Calculated properties

ScYSe3 in P21/m, No. 11
functional: PBEsol
isotropic aggregate VS: 2.161 km s⁻¹
Debye temperature from elastic constants: 241.9 K

MgZn3S2SeTe in Pm, No. 6
functional: PET-OMat-S (machine-learned potential)
isotropic aggregate VS: 2.346 km s⁻¹
Debye temperature from elastic constants: 270.4 K

Rb2Ag2TiSe4 in C222
functional: PBEsol
isotropic aggregate VS: 1.625 km s⁻¹
Debye temperature from elastic constants: 178.0 K

Au4SnPbSb4 in C2/m, No. 12
functional: PET-OMAD-S (machine-learned potential)
isotropic aggregate VS: 1.180 km s⁻¹
Debye temperature from elastic constants: 137.9 K

Ba2La2Te3S in Cm, No. 8
functional: PET-OMAD-S (machine-learned potential)
isotropic aggregate VS: 1.971 km s⁻¹
Debye temperature from elastic constants: 201.9 K

ordered Sn0.25Si0.75O2 in Pmmm, No. 47
functional: PBEsol
isotropic aggregate VS: 5.504 km s⁻¹
Debye temperature from elastic constants: 875.3 K

Fr2Na3Br2Cl3 in Cm, No. 8
functional: PET-MAD-S 1.6 (machine-learned potential)
isotropic aggregate VS: 1.280 km s⁻¹
Debye temperature from elastic constants: 132.9 K

Cu2CdSnTe2S2 in Fmm2, No. 42
functional: PET-OMat-S (machine-learned potential)
isotropic aggregate VS: 1.929 km s⁻¹
Debye temperature from elastic constants: 216.9 K

Cd2SiGePSbAs2 in P1, No. 1
functional: SevenNet-l3i5 (machine-learned potential)
isotropic aggregate VS: 1.859 km s⁻¹
Debye temperature from elastic constants: 209.3 K

MoW2Ru3Ni6 in C2/m, No. 12
functional: SevenNet-l3i5 (machine-learned potential)
isotropic aggregate VS: 2.510 km s⁻¹
Debye temperature from elastic constants: 359.1 K

WRhO4 in Cmmm, No. 65
functional: PBEsol
isotropic aggregate VS: 3.357 km s⁻¹
Debye temperature from elastic constants: 507.4 K

Hf2Zr3VN6 in P-62m
functional: PBEsol
isotropic aggregate VS: 4.005 km s⁻¹
Debye temperature from elastic constants: 593.4 K

CuAg3In in Cm
functional: PET-OMAD-S (machine-learned potential)
isotropic aggregate VS: 1.539 km s⁻¹
Debye temperature from elastic constants: 203.8 K

Cs2K2Cu3Ag in Pmm2
functional: PET-OMAD-S (machine-learned potential)
isotropic aggregate VS: 1.145 km s⁻¹
Debye temperature from elastic constants: 116.4 K

Cd5HgSe2Te4 in C2, No. 5
functional: PET-MAD-S 1.6+D3(BJ) (machine-learned potential)
isotropic aggregate VS: 1.444 km s⁻¹
Debye temperature from elastic constants: 151.7 K

Cu4Ni2Sn3Sb3 in R32, No. 155
functional: PET-OMat-S (machine-learned potential)
isotropic aggregate VS: 2.009 km s⁻¹
Debye temperature from elastic constants: 253.2 K